Computed values

| formula | symmetry | method | average volume per atom [Å³ per atom] |
|---|---|---|---|
| Cl2ISn | P-1 | r2SCAN+rVV10 | 32.7 |